Simulation summary

Task: estimate the transition-state theory on r2SCAN+rVV10 (no better than guessing on published processes) result for the initial uptake of HfCl4 after the inhibitor ethanol (100 Pa; a layer with a one-molecule gap in each cell wherever it stays) on bare Mo(110) versus amorphous SiO2 with 4.1 OH per nm² (precursor at 10 Pa) (remark: this method missed its lab check on sticking probabilities; first steps on ideal surfaces, not a film's selectivity; one patch of a glass that a learned potential made; the slab has a lower form; this approach missed its lab check on selectivity; uptake on Mo(110) is rough).
Answer: log10 of the ratio of the uptake rate on Mo(110) to that on SiO₂ at 150 °C -7.2

Task: estimate the optB88-vdW//r2SCAN+rVV10 result for SnCl4 adsorbed on Si(100) (2×1) reconstructed surface with every dimer atom capped by one Cl (1.18 nm² periodic slab model) (remark: not checked against measurements).
Answer: E_ads of the molecule (negative = bound) -0.44 eV

Q: What does PBEsol give for the band of the O-H stretch of OH bonded to Mo (one mode per cell) at the reacting site after the step O-MoCl4* + H2O + H2O → O-MoCl3(OH)* + HCl + H2O (earlier: MoCl5 binds at O-H and loses Cl as HCl) on α-cristobalite SiO2(101) with 4.9 single silanols per nm² (1.6 nm² cell) (remark: the product may have lower forms)?
A: The mean bond distance of the stretching bonds is 0.983 Å.

Q: What does r2SCAN-D4//ωB97X-D3(BJ) give for the gas-phase dissociative ionization e⁻ + Ru(acac)(CO)2 → Ru(CO)2⁺ + acac + 2 e⁻ (acac: acetylacetonato) (remark: not checked against measurements)?
A: The 0 K thermochemical limit for the reaction is 12.04 eV.

Task: estimate the PBE0-D3(BJ)//ωB97X-D3(BJ) result for the gas-phase dissociation SiCl(NMe2)3 → SiCl(NMe2)2 + NMe2 (remark: not checked against measurements).
Answer: bond dissociation energy at 0 K 3.98 eV

Q: What does scalar-relativistic r2SCAN give for the Kr–Os pair (neutral atoms, isolated) (lowest electronic state found, relative to the separated-atom limit) (remark: not checked against measurements; lacks spin-orbit coupling, which matters here)?
A: The interaction energy ΔE_int at 1.8 Å is 7.256 eV, the interaction energy ΔE_int at 2 Å is 3.358 eV, the interaction energy ΔE_int at 2.2 Å is 1.542 eV, the interaction energy ΔE_int at 2.4 Å is 0.663 eV, the interaction energy ΔE_int at 2.6 Å is 0.270 eV and the interaction energy ΔE_int at 2.8 Å is 0.093 eV.

Task: estimate the ωB97M-V//ωB97X-D3(BJ) result for the gas-phase dissociative ionization e⁻ + Ru(CO)4(PF3) → Ru(CO)4 + PF3⁺ + 2 e⁻ (remark: not checked against measurements).
Answer: 0 K thermochemical limit for the reaction 12.87 eV

Q: What does LAK on r2SCAN geometries give for silicon-doped InAs (F-43m) with a dopant concentration of 5.6×10²⁰ atoms/cm³ (3.12% of the indium replaced) (neutral dopants in a periodic supercell, lattice constants fixed at the undoped r2SCAN+rVV10 values, without SOC) (remark: the same calculation in HSE06 missed its lab check)?
A: The calculated shift in band-gap energy when the undoped host is given as many electrons, balanced by a uniform positive background charge is -0.007 eV.

Task: estimate the PBEsol result for Ruddlesden-Popper Ca2HfO4 (stress-free, space group Pbca, the ideal Ruddlesden-Popper cell's axes a ≤ b) (remark: the same calculation in r2SCAN+rVV10 missed its lab check).
Answer: soft-mode frequency (E ∥ a) 93 1/cm, soft-mode wavenumber along b 93 1/cm, soft-mode frequency along the c axis 183 1/cm, soft-mode fraction of the ionic dielectric tensor component ε_ion,aa 0.11, soft-mode fraction of the ionic dielectric tensor component ε_ion,bb 0.11 and soft-mode fraction of the ionic dielectric constant along c 0.26

Q: What does rev-vdW-DF2 on r2SCAN+rVV10 geometries give for one H2O molecule in Si₄₆N₃₂C₂₆H₂₈ model of a-SiCN:H at 21 at% H (site of lowest insertion energy in one supercell, nearest atom of the unperturbed glass 2.14 Å from its center, tightest contact H–N 2.00 Å) (remark: not checked against measurements; the glass is a bond-switching model; for the intact gas, which may also react with the glass)?
A: The incorporation energy relative to the isolated gas species (negative if bound) is -0.72 eV.

Q: What does r2SCAN ΔSCF give for an O atom (neighbours Ga at 1.91 Å (which has 5 O), In at 2.08 Å (4 O), In at 2.25 Å (6 O), In at 2.43 Å (5 O); 3.39 Å from the defect) at an O vacancy holding one H (charge +1; as H on metal; the missing O was bonded to 3 In and 1 Zn; nearest metals In at 1.9 Å, In at 2.2 Å, In at 2.3 Å, Ga at 3.5 Å and Zn at 3.5 Å) in amorphous indium gallium zinc oxide with an atomic ratio of In:Ga:Zn = 2:1:1 (remark: not checked against measurements; a learned potential made the glass; includes a lasting rearrangement of the glass; without the cell's charged background, about 0.2 eV higher per unit of positive charge)?
A: The oxygen 1s core-level binding energy minus its mean value in the film without defects is 0.76 eV.

Task: estimate the r2SCAN on r2SCAN+rVV10 geometries result for a surface Zr atom (bonded to 6 O, and to Cl of the adsorbate; 1.2 Å below the adsorbate-free surface's top heavy atom) beside reacted SiH2Cl2 (split into SiH2 (on O) and 2 × Cl (on Zr)) on hydroxylated m-ZrO₂(-111) slab with 4.5 bridge-bonded OH per nm² of surface (θ = 0.75 nm⁻²) (remark: other products may be lower).
Answer: ground-state Bader charge of Zr 2.64 e and atoms-in-molecules (AIM) charge on Zr with the core vacancy present and its charge counted 2.67 e